First-principles data

yttrium oxyorthogermanate (No. 36) by PBEsol => computed lowest direct bandgap 2.371 eV
In3Al3P5As (P3m1) by r2SCAN => CBM effective mass 0.41 m_e
ordered In$_{0.6}$Al$_{0.4}$As$_{0.2}$Sb$_{0.8}$ (No. 160) by PET-MAD-S 1.6 (machine-learned potential) => formation enthalpy -0.27 eV atom⁻¹
Pt3Ag2 (P-3m1) by PBEsol => cell volume per atom 15.5 A^3/atom
KNaCdS2 (P2/c), on the lattice of KAgCdS2 by PBEsol (remark: without LO-TO splitting) => highest Γ-point phonon frequency 406 1/cm
Bi$_2$GeS$_4$ (No. 166) by r2SCAN => computed lowest direct bandgap 0.987 eV
HfN$_2$Sc$_2$ (No. 166) by r2SCAN => cell volume per atom 14.2 A^3/atom
MgBe2ZnS4 (P-42m), +1% biaxial strain in the (001) plane by r2SCAN => lowest optical-branch frequency at the BZ center (negative for an imaginary mode) 119.3 1/cm